Calculations on delta-MoN (space group P63mc) (+2.4% uniaxial strain along [0001]) with GGA-PBEsol yield an average lateral strain of -0.688 %.
With GGA-PBEsol, we obtain for HfZr2TiO8 (space group P-42m) (+1.5% uniaxial strain along [001]) an average lateral strain of -0.403 %.
With GGA-PBEsol, we obtain for Li4AsH (space group I41/a) (ε_[001] = -2.25%, uniaxial) an average lateral strain of 0.696 %.
Calculations on GeSnBr2I2 (space group R3m) (-1.2% uniaxial strain along [1-100]) with rev-vdW-DF2 yield an average lateral strain of 0.361 %.
Calculations on Sb2SeTe2 (space group R3m) (-0.5% uniaxial strain along [1-100]) with PBE+D3(BJ) yield an average lateral strain of 0.210 %.
With GGA-PBE, we obtain for CsNiCl3-type cesium cadmium bromide (ε_[11-20] = -1%, uniaxial) an average lateral strain of 0.226 %.
Calculations on NbTiCrN3 (space group P-3m1) (ε_[0001] = +2.4%, uniaxial) with GGA-PBEsol yield an average lateral strain of -0.765 %.
With GGA-PBEsol, we obtain for Cs6OCl4 (space group R-3c) (ε_[11-20] = -0.8%, uniaxial) an average lateral strain of 0.206 %.
With GGA-PBEsol, we obtain for MgCdZn2O4 (space group P3m1) (+2.25% uniaxial strain along [11-20]) an average lateral strain of -0.832 %.
With GGA-PBEsol, we obtain for hexagonal niobium diboride (ε_[0001] = +2%, uniaxial) an average lateral strain of -0.499 %.
With GGA-PBEsol, we obtain for Ni6BSi2 (space group P-62m) (+0.8% uniaxial strain along [0001]) an average lateral strain of -0.310 %.
With GGA-PBEsol, we obtain for tistarite (titanium(III) oxide) (ε_[0001] = +1%, uniaxial) an average lateral strain of -0.321 %.